The etch step (*Si)(*SiH)SiH2 + H(g) → (*Si)SiH3 + *SiH• (H• breaking the Si-Si chain bond; once the site has reacted with 1 H2) on H-terminated Si(110) (one H per surface Si atom) (supercell cross-section 1.25 nm²) was studied in r2SCAN+rVV10 (remark: not checked against measurements; other bonds change too), where its reaction energy (from the separated reactants to the product) equals -0.27 eV.
Within RPBE//r2SCAN+rVV10, the reaction FC6H4NH2 → C6H5FN* + H* (by N-H scission) on clean W(110) (simulation cell cross-section 1.13 nm²) (remark: not checked against measurements) is found to have a reaction energy (from the separated reactants to the adsorbed products) of -1.37 eV.